DFT results

compound; space group; system; theory; remark; result
glassy InGaZnO₄; -; "Zn atom (bonded to 4 O; 2.76 Å from the defect) at interstitial H (charge +1; as a hydroxyl; nearest metals Ga at 2.5 Å, In at 2.6 Å, In at 2.8 Å, Zn at 2.8 Å and Ga at 2.8 Å)"; DFT (r2SCAN); "not checked against measurements; a learned potential made the glass; without the cell's charged background, about 0.2 eV higher per unit of positive charge; with the core hole its sign may differ"; "initial-state Zn 1s binding-energy shift (relative to its element's mean in the defect-free film) 0.74 eV; initial-state Zn 1s binding-energy shift (relative to the same atom without the defect) 0.24 eV"
reaction Al(Me-amd)Cl2* → Al(Me-amd)Cl* + Cl* on Al-terminated RuAl(100); -; Me-amd: N,N'-dimethylacetamidinate; RPBE//rev-vdW-DF2; -; "activation barrier from the adsorbed reactant 0.44 eV; energy of the transition state relative to the gas-phase reactant -0.41 eV"
rutile TiO2 with 2 Ga for Ti and 2 interstitial H in 8 formula units; -; lowest arrangement found, stress-free, space group P1, the ideal rutile cell's axes a ≤ b, single domain at 0 K and fixed strain; r2SCAN+rVV10 with PBEsol's Born charges and ε∞; "this method missed its lab check; undoped rutile TiO2 comes out much too soft"; "mean static permittivity 60.6; static permittivity along a 46.4; static permittivity along b 50.9; static permittivity along c 84.4"
Al₃Sc; No. 221; dissolved Cu, element-rich limits at μi = μi(pure element) or where a vacancy formation energy reaches zero, other compounds neglected; DFT (r2SCAN); this method missed its lab check; "equilibrium activation energy of diffusion by Al vacancies, from its most stable site (Al-rich) 2.74 eV; equilibrium activation energy of diffusion by Al vacancies, from its most stable site (Sc-rich) 2.08 eV"
reaction Ti(CH3CH(CH3)O)4(NH2)* → Ti(CH3CH(CH3)O)4(NH)* + H* on N/Ti-terminated TiN(100); -; -; optB88-vdW//rev-vdW-DF2; this method puts whole depositions too far uphill; reaction energy (each species adsorbed separately) 0.88 eV
COOH adsorbed on Ru(0001) precovered with 1.9 (Cp) per nm²; -; 1.59 nm² cell; RPBE//rev-vdW-DF2; the same calculation in rev-vdW-DF2 missed its lab check on clean surfaces; formation energy (against H2O(g), CH4(g) and H2(g)) 1.94 eV
gaseous BHMeCl; -; name: chloro(methyl)borane; ωB97M-V//ωB97X-D3(BJ); -; "vertical ionization energy 11.03 eV; adiabatic ionization energy 10.65 eV"
amorphous In-Ga-Zn oxide (In:Ga:Zn = 3:1:2); -; 12 Ga atoms, defect-free, quenched sample 2; DFT (r2SCAN); "not checked against measurements; a learned potential made the glass"; "standard deviation over atoms of the initial-state Ga 1s shift 0.25 eV; lowest initial-state Ga 1s binding-energy shift (relative to their mean) -0.36 eV; highest initial-state Ga 1s binding-energy shift (relative to their mean) 0.43 eV"
gaseous Ni(PMe3); -; name: (trimethylphosphine)nickel; B2GP-PLYP-D3(BJ)//ωB97X-D3(BJ); a ground state's spin is unsure; electronic energy of the triplet relative to the singlet 1.26 eV
NH₃ on the (211) surface of rhodium; -; -; optB88-vdW//rev-vdW-DF2; the same calculation in rev-vdW-DF2 missed its lab check on binding energies; "harmonic free energy of adsorption at 10 Pa (200 °C) -0.12 eV; harmonic free energy of adsorption at 10 Pa (300 °C) 0.08 eV; harmonic free energy of adsorption at 10 Pa (400 °C) 0.29 eV"
gas-phase ion-pair dissociation e⁻ + C₂H₅Br → CH₃CHBr⁺ + H⁻ + e⁻; -; parent molecule: bromoethane; ωB97M-V//ωB97X-D3(BJ); not checked against measurements; thermochemical threshold energy at 0 K 11.10 eV
a-In–Ga–Zn–O with cation ratio In:Ga:Zn = 5:1:3; -; "O atom (bonded to 3 In and 1 Ga; to 2 In and 1 Ga without the defect; 2.70 Å from the defect) at an O vacancy (charge +2; the missing O was bonded to 3 In and 1 Ga; nearest metals In at 2.3 Å, In at 2.3 Å, Ga at 2.5 Å, In at 2.6 Å and In at 3.4 Å)"; HSE06 on r2SCAN geometries; "such values missed their lab check; a learned potential made the glass"; quadrupole coupling C_Q of ¹⁷O 3.34 MHz
3C-SiC; F-43m; Ni on Si's site, charge -1, 3 unpaired electrons; DFT-PBEsol; "its small supercell probably lowers the symmetry; from a small supercell, whose images affect the defect strongly"; "on-site force constant of Ni (softest direction) 13.3 eV/Å²; on-site force constant of Ni (intermediate direction) 13.3 eV/Å²; on-site force constant of Ni (stiffest direction) 13.5 eV/Å²"
reaction TiCpCl3(g) + 5/2 [AlCl3]2(g) + 15/2 H2(g) → Al3Ti(s) + AlCp(g) + AlCl3(g) + 15 HCl(g); -; -; r2SCAN+rVV10//rev-vdW-DF2; this method missed its lab check, putting depositions too far uphill; "electronic reaction energy 20.49 eV; reaction free energy with each gas at 1 bar (200 °C) 16.07 eV; reaction free energy with each gas at 1 bar (300 °C) 15.18 eV; reaction free energy with each gas at 1 bar (400 °C) 14.30 eV"
free-standing (1̄01) slab of monoclinic (P21/c) ZrO₂ with 8 cation layers; -; after replacement of 1 O with 1 NH per 35 Å² on each of the two surfaces; r2SCAN+rVV10; "not checked against measurements; sensitive to the arrangement of H; the k-mesh can miss a band edge"; "ionisation energy (mean of both faces) 5.62 eV; electron affinity (mean of both faces) 2.05 eV; theoretical band gap (counting any surface states) 3.57 eV"
wurtzite AlN; -; carbon-hydrogen pair (C_N–Hᵢ), charge -1, spin 1/2, about Cs symmetry, nucleus: Al with 1 H at 1.80 Å, 3 N at 1.92 Å and 1 C at 1.96 Å, 1.8 Å from the atom with the most spin; DD-PBE0 on HSE06 geometries; this charge is never the stable one; "quadrupole coupling eQVzz/h of ²⁷Al -3.35 MHz; net spin on the atom (in its Voronoi cell) 0.021 electrons"
transition state of the gas-phase ligand exchange Ir(acac)(CO)2 + BCl3 → IrCl(CO)2 + BCl2OC(CH3)(CHC(CH3)(O)); -; "singlet path, step 2 of 2; acac: acetylacetonate"; ωB97X-D3(BJ); -; "Ir-O distance (bond that the reaction breaks) 2.10 Å; Ir-O Mayer bond order (bond that the reaction breaks) 0.29; B-Cl distance (bond that the reaction breaks) 2.65 Å; B-Cl Mayer bond order (bond that the reaction breaks) 0.25; Ir-Cl distance (bond that the reaction forms) 2.35 Å; Ir-Cl Mayer bond order (bond that the reaction forms) 0.62"
gas-phase dissociative ionization e⁻ + Co(CO)(NO)(CNMe) → Co(NO)(CNMe)⁺ + CO + 2 e⁻; -; CNMe: methyl isocyanide; ωB97M-V//ωB97X-D3(BJ); "not checked against measurements; far from the other functionals; spin-contaminated; a ground state's spin is unsure"; thermochemical threshold energy at 0 K 7.30 eV
hydroxylated monoclinic HfO₂(001) with 7.6 bridging OH/nm²; -; "reaction O-H* + O-MoO2Cl* → (O)2MoO2* + HCl (later ligand exchange; following O-H* + MoO2Cl2 → O-MoO2Cl* + HCl; the grafted Mo is bonded to two O and one OH of the surface), 1.06 nm² surface cell"; r2SCAN+rVV10; not checked against measurements; "reaction energy (to the separated products) 1.75 eV; reaction energy (to the separated products, at the best site found) 1.33 eV"
NH(ads) + O(ads) → OH(ads) + N(ads) on Al/Ir-terminated IrAl(110); -; -; optB88-vdW//rev-vdW-DF2; the same calculation in rev-vdW-DF2 missed its lab check; activation barrier from the separately adsorbed reactants 1.70 eV
Lu₅Ni₂In₄; No. 55; at the r2SCAN equilibrium geometry, lattice constants ordered c < a < b; LAK; -; mean Fermi velocity 4.83 ×10⁵ m/s
fluorinated (111) surface of cubic bixbyite In₂O₃, 3.4 F atoms/nm²; -; reaction In(acac)3* → In vacancy + In(acac)3(g) at a top In atom (originally bonded to 3 O and 3 F), 1.78 nm² surface cell; HSE06-D3(BJ)//r2SCAN+rVV10; "not checked against measurements; a state may be metastable"; desorption energy of the etch product 4.40 eV
amorphous SiO₂ with 4.1 OH/nm²; -; band of the rock of CH3 bonded to Si (2 modes per cell) at the reacting site after the step O-H* + SiMe2(NMe2)2 → O-SiMe(NMe2)2* + CH4, cell area 1.5 nm²; r2SCAN+rVV10; "such values missed their lab check in r2SCAN+rVV10; one small patch, and a learned potential made the glass; the product may have lower forms"; harmonic wavenumber (intensity-weighted mean) 801 cm-1
gas-phase reaction Al(CH3)BrCl → Al(CH3)Cl + Br; -; -; a collision-limit estimate on r2SCAN-D4//PBE0-D3(BJ) with Lindemann falloff; not checked against measurements; log10 of an upper bound on the rate constant in s⁻¹ (300 °C, in 100 Pa of N2) -21.8
single In atom on suspended single-layer 1H-MoSe₂ with one V_Se in the top face; -; at the top of the penetration barrier; r2SCAN+rVV10; -; "height above the sheet's mid-plane -1.13 Å; Bader charge of In 0.79 e; Hirshfeld moment of In 0.04 μB; net spin moment 1 μB; shortest In-Se distance 2.38 Å; shortest In-Mo distance 2.61 Å"
a-In–Ga–Zn–O with cation ratio In:Ga:Zn = 2:1:3; -; "Zn atom (neighbours O at 1.92, 1.99 and 2.00 Å; nearest metal Zn at 2.80 Å; 3.41 Å from the defect) at an O vacancy (charge +2; the missing O was bonded to 2 In, 1 Ga and 1 Zn; nearest metals In at 2.2 Å, Ga at 2.3 Å, In at 2.3 Å, Zn at 2.9 Å and Zn at 3.4 Å)"; r2SCAN ΔSCF; "not checked against measurements; a learned potential made the glass; includes a lasting rearrangement of the glass; without the cell's charged background, about 0.2 eV higher per unit of positive charge"; core-level Zn 2p binding-energy shift (relative to its element's mean in the defect-free film) 0.70 eV
the gas-phase dissociative ionization e⁻ + MnH → Mn⁺ + H + 2 e⁻; -; -; PBE0-D3(BJ)//ωB97X-D3(BJ); "not checked against measurements; a ground state's spin is unsure"; thermochemical threshold energy at 0 K 8.88 eV
W; Im-3m; C migration by the interstitial mechanism, at the highest saddle for diffusion in three dimensions, C next to 4 W; DFT (r2SCAN); -; "shortest C-W distance 1.99 Å; distance of C from the nearest ideal W site 1.77 Å; length of C's hop 1.59 Å"
gas-phase reaction ZnMe(acac) → Zn(acac) + Me; -; acac: acetylacetonato; a collision-limit estimate on PBE0-D3(BJ); not checked against measurements; "log10 of an upper bound on the high-pressure rate constant in s⁻¹ (200 °C) -15.6; log10 of an upper bound on the high-pressure rate constant in s⁻¹ (300 °C) -9.7; log10 of an upper bound on the high-pressure rate constant in s⁻¹ (400 °C) -5.6"
gaseous SrF; -; name: strontium monofluoride; binary-encounter-Bethe (BEB) theory on Hartree-Fock orbitals with an ωB97M-V threshold; not checked against measurements; "total electron-impact ionization cross section at 8 eV 2.10 Å²; total electron-impact ionization cross section at 10 eV 3.13 Å²; total electron-impact ionization cross section at 12 eV 3.78 Å²; total electron-impact ionization cross section at 15 eV 4.42 Å²; total electron-impact ionization cross section at 20 eV 5.22 Å²; total electron-impact ionization cross section at 30 eV 5.80 Å²"
isolated neutral Fe–Cd atom pair; -; ΔE = E_pair − ΣE_atom, lowest electronic state identified; scalar-relativistic CCSD(T); not checked against measurements; "interaction energy (0.8 Å apart) 350.5 eV; interaction energy (0.9 Å apart) 220.9 eV; interaction energy (1 Å apart) 143.8 eV; interaction energy (1.1 Å apart) 94.64 eV; interaction energy (1.2 Å apart) 63.01 eV; interaction energy (1.4 Å apart) 28.78 eV"
polar orthorhombic (Pca21) Hf0.5Zr0.5O2 with Ta on 3.12% of the cation sites and N on 1.56% of the anion sites; -; stress-free, one quasi-random Zr16Hf15TaO63N cell, single domain, axis 1 the long one and 3 along the polarization as counted from fluorite; DFT (r2SCAN); not checked against measurements; "elastic constant C11 367 GPa; elastic constant C22 404 GPa; elastic constant C33 399 GPa; elastic constant C23 131 GPa; elastic constant C13 106 GPa; elastic constant C12 139 GPa"